We ran r2SCAN meta-GGA on MoGaO4 in I4_1md and found that its magnetization M is 0.17 μB per atom. We ran PET-MAD-S 1.6 (machine-learned potential) on RbKP2F8 in C2 and found that its heat of formation is -2.66 eV per atom.